WTaTe₄ (P6̄m2), W-site Sb, substituted fraction x = 1/4 by MACE-MPA-0 (machine-learned potential) (remark: doubtful: it includes the strain energy of another functional's geometry) => substitutional energy 1.9 eV
Ba2GeSe2Te2 (P21/m), I substituting for Te (site 2 of 2), 1 in 8 by PBE (remark: doubtful: it includes the strain energy of another functional's geometry) => substitutional energy -0.4 eV
Mg3Hg2ZnS6 (P3m1), Li substituting for Hg (site 1 of 2), 1 in 6 by PBE => substitutional energy -1.1 eV
WO3 (Pm-3m), H substituting for O, 1 in 24 by PBE (remark: doubtful: it includes the strain energy of another functional's geometry) => substitutional energy 2.4 eV
Li₇Mg (P6̄m2), Mg-site Zn, substituted fraction x = 1/6 by PBEsol => substitutional energy -0.1 eV
calcite-type AlBO₃ (R3̄c), B-site Zn, substituted fraction x = 1/8 by r²SCAN => substitutional energy 6.6 eV
Ge4Si (C2/m), Bi substituting for Ge (site 2 of 4), 1 in 24 by PBE (remark: doubtful) => substitutional energy 1.1 eV
alpha-Fe, Mo at a substitutional site, substituted fraction x = 1/32 by LDA => substitutional energy 0.1 eV
HfTe₂ (Fd3̄m), Hf-site Ti, substituted fraction x = 1/16 by PBE (remark: doubtful: it includes the strain energy of another functional's geometry) => substitutional energy 0.5 eV
ordered Mg₀.₇₅Zn₀.₂₅O (Pm3̄m), Zn-site Ag, substituted fraction x = 1/4 by PBE (remark: doubtful: it includes the strain energy of another functional's geometry) => substitutional energy 3.4 eV
Ge4SSe2Te (Pm), As substituting for Se (site 1 of 2), 1 in 8 by LDA (remark: doubtful: it includes the strain energy of another functional's geometry) => substitutional energy 1.0 eV
Si7Ge (P-43m), P substituting for Ge, 1 in 4 by LAK => substitutional energy 0.4 eV
ordered Hf₀.₂₅Zr₀.₂₅Ti₀.₅Se₂ (Pmm2), Ti-site Al (site 1 of 2), substituted fraction x = 1/4 by vdW-DF-cx (remark: doubtful: it includes the strain energy of another functional's geometry) => substitutional energy 1.4 eV
ordered Mo₀.₅W₀.₅Se₂ (P3̄m1), W-site vanadium, substituted fraction x = 1/6 by PBE+D3(BJ) => substitutional energy -0.3 eV
pyrite-type HAlO₂, O-site N, substituted fraction x = 1/16 by SevenNet-0 (machine-learned potential) => substitutional energy 4.9 eV
Sc₃GaAl₂N₆ (P1), Al-site In (site 1 of 2), substituted fraction x = 1/4 by MACE-MPA-0+D3(BJ) (machine-learned potential) => substitutional energy 3.0 eV
Ba₂ZrPbO₆ (Fm3̄m), Ba-site Sr, substituted fraction x = 1/8 by PET-OMat-S (machine-learned potential) => substitutional energy 0.2 eV
ScAlO₃ (R32), Al-site Zn, substituted fraction x = 1/8 by PBEsol => substitutional energy 5.8 eV
sinoite (Si₂N₂O), Si-site Ga, substituted fraction x = 1/12 by BLYP (remark: doubtful: it includes the strain energy of another functional's geometry) => substitutional energy 3.9 eV
Cu3Se2 (Cm), Li substituting for Cu (7-fold site), 1 in 18 by PET-MAD-S 1.6 (machine-learned potential) => substitutional energy -1.5 eV
SrSi₂ (P4₁32), Si-site Ge, substituted fraction x = 1/16 by r²SCAN+SOC (remark: doubtful: it includes the strain energy of another functional's geometry) => substitutional energy -0.1 eV
ordered SnS₁.₂₅Se₀.₇₅ (Pm), Se-site I (site 3 of 3), substituted fraction x = 1/6 by SevenNet-l3i5+D3(BJ) (machine-learned potential) => substitutional energy -0.5 eV
GaB₃As₃Sb (Pmm2), B-site Ge (site 2 of 3), substituted fraction x = 1/12 by PBEsol => substitutional energy 0.9 eV
Ca₃Ga₈ (C2/m), Ga-site Sn (site 2 of 4), substituted fraction x = 1/24 by PBEsol => substitutional energy 0.1 eV